Computed values

transition-state theory on r²SCAN+rVV10 predicts that HfCl4 adsorbed on a full inhibitor layer of butyl(dimethylamino)dimethylsilane (bound by SiMe2(nBu)(NMe2) + H* → SiC6H15* + C2H7N; 2.1 per nm²), less one molecule per cell, on amorphous SiO2 with 4.1 OH per nm² (1.45 nm² cell) (remark: not checked against measurements; one patch of a glass that a learned potential made; the slab has a lower form; with estimated vibrations) has an E_a(molecular desorption, 250 °C) in the Arrhenius rate law of 0.94 eV, a log10 of the prefactor of molecular desorption in s⁻¹ at 250 °C of 17.8, a log10(k_des/s⁻¹) for molecular desorption at 150 °C of 6.6, a log10(k_des/s⁻¹) for molecular desorption at 250 °C of 8.7 and a log10(k_des/s⁻¹) for molecular desorption at 350 °C of 10.2.